Computed values

Crystal, Symmetry, Theory, Remark, Spin magnetic moment of Mn [μ_B], lab value
β-manganese sulfide, -, HSEsol, -, 4.24, "ordered moment = 5 μB (β, zinc blende, for Mn)"
hexagonal holmium manganite, "P63cm, no. 185", PBE0, 4f moments left out, 3.23, "ordered moment = 3.5 μB (hexagonal YMnO3 type, for Mn, neutron diffraction)"